Computed values

hafnon (hafnium(IV) silicate), Ta-on-Hf substitution (Ta_Hf) / hybrid DFT (HSE06) (remark: spin-orbit coupling matters here, and is left out; less sure for a partly filled d or f shell; the host's gap may be too narrow; this method missed its lab check) / transition level above valence band (+1/0) 4.78 eV / transition level below conduction band (+1/0) 2.44 eV / transition level above valence band (0/-1) 6.44 eV / transition level below conduction band (0/-1) 0.78 eV
YAG (Y3Al5O12) (Ia-3d), interstitial Zn / r2SCAN with HSE06 band edges (remark: a lower state may be missing; a charge may not be stable; the host's gap may be too narrow) / transition level above valence band (+2/+1) 5.33 eV / transition level below conduction band (+2/+1) 0.92 eV / transition level above valence band (+1/0) 5.34 eV / transition level below conduction band (+1/0) 0.91 eV
tetragonal lead(II) titanate (P4mm, tetragonal), Ta-on-Ti substitution (Ta_Ti) / r2SCAN with HSE06 band edges + a polaron self-interaction correction (remark: spin-orbit coupling matters here, and is left out; less sure for a partly filled d or f shell; the host's gap is unsure; this method missed its lab check) / transition level above valence band (+1/0) 2.89 eV / transition level below conduction band (+1/0) 0.17 eV
α-trisilicon tetranitride (P31c, trigonal), Zr-on-Si substitution (Zr_Si), 6c Wyckoff site, 4 N neighbors, mean distance 1.74 Å / DD-RSH-CAM (remark: less sure for a partly filled d or f shell) / transition level above valence band (0/-1) 5.62 eV / transition level below conduction band (0/-1) 1.63 eV
zinc-blende SiGe (F4̄3m, cubic), F-O pair (Fᵢ–Oᵢ), ordered alloy, ground-state structure in each charge state / hybrid DFT (HSE06) (remark: not checked against measurements) / transition level above valence band (+1/-1) 0.44 eV / pressure coefficient of the transition level's height above the valence band (+1/-1) -25 meV/GPa / pressure coefficient of the transition level's depth below the conduction band (+1/-1) 7 meV/GPa
Ru adatom on free-standing monolayer 2H-WS₂ / r2SCAN+rVV10 + SOC (remark: such values missed their lab check) / transition level above valence band (+1/0) 0.29 eV / transition level below conduction band (+1/0) 1.42 eV / transition level relative to the vacuum level (+1/0) -5.44 eV / transition level above valence band (0/-1) 1.55 eV / transition level below conduction band (0/-1) 0.16 eV / transition level relative to the vacuum level (0/-1) -4.18 eV
4H-carborundum, vacancy on the C sublattice (V_C), k-type C site, M = 1 μB (q = +1), M = 0 μB (q = 0), metastable structure at q = 0 / hybrid DFT (HSE06) / transition level above valence band (+1/0) 1.75 eV / transition level below conduction band (+1/0) 1.39 eV
rhombohedral germanium(II) telluride, Zr-on-Ge substitution (Zr_Ge) / hybrid DFT (HSE06) (remark: not converged with the cell's size; spin-orbit coupling matters here, and is left out; a less sure level; less sure for a partly filled d or f shell; a charge may not be stable; this method missed its lab check) / transition level above valence band (+2/+1) 0.44 eV / transition level below conduction band (+2/+1) 0.29 eV / transition level above valence band (+1/0) 0.48 eV / transition level below conduction band (+1/0) 0.25 eV
free-standing InSe monolayer with As at the Se site / r2SCAN+rVV10 (remark: such values missed their lab check) / transition level above valence band (+1/0) -0.10 eV / transition level below conduction band (+1/0) 2.17 eV / transition level relative to the vacuum level (+1/0) -6.37 eV / transition level above valence band (0/-1) 0.92 eV / transition level below conduction band (0/-1) 1.15 eV / transition level relative to the vacuum level (0/-1) -5.35 eV
interstitial H inside the layer in free-standing monolayer 2H-MoS2 / r2SCAN+rVV10 + SOC (remark: depends on the cell's size; the same atoms are lower as another defect; such values missed their lab check) / transition level above valence band (0/-1) 1.97 eV / transition level below conduction band (0/-1) -0.24 eV / transition level relative to the vacuum level (0/-1) -4.15 eV
cubic yttrium sesquioxide (Ia3̄, cubic), interstitial Cu (Cuᵢ) / G0W0 from r2SCAN + r2SCAN relaxation energies (remark: a lower state may be missing; less sure for a partly filled d or f shell; the carriers may be the host's own; the host's gap may be too narrow; not converged with the cell's size; not checked against measurements) / transition level above valence band (+2/+1) 1.45 eV
monoclinic hafnium(IV) oxide (P2₁/c, monoclinic), Ir-on-Hf substitution (Ir_Hf), net spin moment: 1 μB for charge -2, 0 μB for charge -3 / DD-r2SCAN (remark: one charge is never the lowest (negative U)) / transition level above valence band (-2/-3) 4.68 eV / transition level below conduction band (-2/-3) 1.90 eV
substitutional Os on the Mo site in freestanding 2H-MoTe₂ monolayer / dielectric-dependent range-separated hybrid r2SCAN (remark: such values missed their lab check) / transition level above valence band (+2/+1) 0.11 eV / transition level below conduction band (+2/+1) 1.79 eV / transition level relative to the vacuum level (+2/+1) -5.29 eV / transition level above valence band (+1/0) 0.75 eV / transition level below conduction band (+1/0) 1.15 eV / transition level relative to the vacuum level (+1/0) -4.65 eV
Nb on W's site beside a vacancy of Se in free-standing monolayer 2H-WSe2 / dielectric-dependent range-separated hybrid r2SCAN (remark: depends on the cell's size; a charge is only barely stable; such values missed their lab check) / transition level above valence band (+1/0) 0.04 eV / transition level below conduction band (+1/0) 2.54 eV / transition level relative to the vacuum level (+1/0) -5.73 eV
B-ditantalum pentoxide, Be-on-Ta substitution (Be_Ta) / hybrid DFT (HSE06) (remark: a charge may not be stable; the host's gap is unsure) / transition level above valence band (+2/+1) 1.35 eV / transition level below conduction band (+2/+1) 3.41 eV / transition level above valence band (+1/0) 1.44 eV / transition level below conduction band (+1/0) 3.32 eV
hafnium zirconate (Pc, monoclinic), C-on-O substitution (C_O), ordered alloy, ground-state structure in each charge state / DFT (r2SCAN) (remark: not checked against measurements) / transition level above valence band (+2/-2) 2.21 eV / pressure coefficient of the transition level's height above the valence band (+2/-2) 5 meV/GPa / pressure coefficient of the transition level's depth below the conduction band (+2/-2) 8 meV/GPa
alpha-diarsenic tritelluride (C2/m, monoclinic), Ge-on-As substitution (Ge_As), Wyckoff position 4i, 6-fold coordinated by Te, average bond length 2.87 Å / hybrid DFT (HSE06) (remark: spin-orbit coupling matters here, and is left out; may be too deep; a charge may not be stable; this method missed its lab check) / transition level above valence band (0/-1) 0.18 eV / transition level below conduction band (0/-1) 0.58 eV
wurtzite BeO (P63mc), Mo on Be's site / r2SCAN with HSE06 band edges (remark: less sure for a partly filled d or f shell; an unsure finite-size correction; the carriers may be the host's own; a charge may not be stable; the host's gap may be too narrow) / transition level above valence band (+4/+3) 0.67 eV / transition level below conduction band (+4/+3) 8.89 eV
interstitial O in amorphous In-Ga-Zn oxide (In:Ga:Zn = 2:3:1), mean over sites / hybrid DFT (HSE06) (remark: a learned potential made the glass; not checked against measurements, and a related check on crystals missed) / transition level above valence band (0/-2) 1.56 eV
ZrO2 (P42/nmc), Sr on Zr's site / hybrid DFT (HSE06) (remark: the host's gap may be too narrow) / transition level above valence band (0/-2) 1.60 eV / transition level below conduction band (0/-2) 4.14 eV
In atom adsorbed on the surface of a freestanding 1T-PtSe₂ monolayer / hybrid DFT (HSE06) (remark: such values missed their lab check) / transition level above valence band (+1/0) 1.37 eV / transition level below conduction band (+1/0) 0.61 eV / transition level relative to the vacuum level (+1/0) -4.76 eV / transition level above valence band (0/-1) 2.13 eV / transition level below conduction band (0/-1) -0.15 eV / transition level relative to the vacuum level (0/-1) -4.00 eV
cubic gallium(III) antimonide, Ru-on-Ga substitution (Ru_Ga) / r2SCAN+rVV10 with HSE06 band edges (remark: an unsure finite-size correction; spin-orbit coupling matters here, and is left out; less sure for a partly filled d or f shell) / transition level above valence band (+1/0) 0.27 eV / transition level below conduction band (+1/0) 0.61 eV
diarsenic triselenide (C2/m, monoclinic), W-on-As substitution (W_As), Wyckoff position 4i, 6-fold coordinated by Se, average bond length 2.68 Å / hybrid DFT (HSE06) (remark: spin-orbit coupling matters here, and is left out; less sure for a partly filled d or f shell; this method missed its lab check) / transition level above valence band (+3/+1) 0.35 eV / transition level below conduction band (+3/+1) 0.67 eV / transition level above valence band (+1/-1) 0.80 eV / transition level below conduction band (+1/-1) 0.22 eV
Zn_Sn defect in a free-standing 1T-SnSe₂ monolayer / r2SCAN+rVV10 + SOC (remark: a shallow level, mostly set by the cell's size; depends on the cell's size; the same atoms are lower as another defect; such values missed their lab check) / transition level above valence band (+2/+1) 0.16 eV / transition level below conduction band (+2/+1) 0.92 eV / transition level relative to the vacuum level (+2/+1) -6.13 eV
zinc-blende InP (F-43m), interstitial F / r2SCAN+rVV10 with HSE06 band edges (remark: a lower state may be missing) / transition level above valence band (+1/-1) 0.15 eV / transition level below conduction band (+1/-1) 1.27 eV
tritantalum pentanitride (Cmcm, orthorhombic), interstitial W (Wᵢ) / r2SCAN with HSE06 band edges (remark: a lower state may be missing; spin-orbit coupling matters here, and is left out; less sure for a partly filled d or f shell; an unsure finite-size correction) / transition level above valence band (+6/+4) 1.18 eV / transition level below conduction band (+6/+4) 1.10 eV
hexagonal gallium mononitride, B-vacancy pair (B_Ga–V_Ga), net spin moment: 1 μB for charge -2, 0 μB for charge -3 / hybrid DFT (HSE06) / transition level above valence band (-2/-3) 2.29 eV / transition level below conduction band (-2/-3) 0.92 eV
c-elemental silicon, interstitial K (Kᵢ) / DD-RSH-CAM + a hydrogenic model with r2SCAN's band mass (remark: a lower state may be missing; this method missed its lab check) / transition level above valence band (+1/0) 1.06 eV / transition level below conduction band (+1/0) 0.03 eV; vs lab value: Si (Fd-3m): defect level below the conduction band = 0.073 eV (for K, donor, interstitial, ion-implanted, annealed 620 C)
rock-salt magnesium monoxide, Cr-on-Mg substitution (Cr_Mg), ground-state configuration in each charge state / DD-r2SCAN (remark: not checked against measurements) / transition level above valence band (+2/+1) 1.05 eV / pressure coefficient of the transition level's height above the valence band (+2/+1) -9 meV/GPa / pressure coefficient of the transition level's depth below the conduction band (+2/+1) 74 meV/GPa
rutile tin(IV) oxide (P4₂/mnm, tetragonal), interstitial Ar (Arᵢ) / hybrid DFT (HSE06) (remark: the carriers may be the host's own; a lower state may be missing; the host's gap may be too narrow; this method missed its lab check) / transition level above valence band (+2/0) 1.39 eV / transition level below conduction band (+2/0) 1.47 eV
ZrSiO4 (I41/amd), Ir on Zr's site / hybrid DFT (HSE06) (remark: spin-orbit coupling matters here, and is left out; less sure for a partly filled d or f shell; the host's gap may be too narrow) / transition level above valence band (+2/+1) 0.43 eV / transition level below conduction band (+2/+1) 6.02 eV / transition level above valence band (+1/0) 1.77 eV / transition level below conduction band (+1/0) 4.68 eV / transition level above valence band (0/-1) 2.54 eV / transition level below conduction band (0/-1) 3.90 eV
BN (F-43m, cubic), B-site Cu, in its lowest form at each charge / hybrid DFT (HSE06) (remark: not checked against measurements) / transition level above valence band (0/-1) 1.88 eV / pressure coefficient of the transition level's height above the valence band (0/-1) 5 meV/GPa / pressure coefficient of the transition level's depth below the conduction band (0/-1) -1 meV/GPa